First-principles data

## cubic BN (boron nitride) in F-43m, titanium-on-boron substitution, charge 0, spin 1/2, about D2d symmetry, nucleus: B with 4 N at 1.53 to 1.58 Å, 2.61 Å from the atom with the most spin, mean of 4 alike
DD-PBE0 on HSE06 geometries results
¹¹B isotropic HFCC: -0.60 MHz
axial part b of the boron-11 hyperfine tensor (where A∥ = a + 2b): 1.26 MHz
e²qQ/h for ¹¹B: 0.31 MHz
net unpaired spin inside the atomic Voronoi polyhedron: 0.002 electrons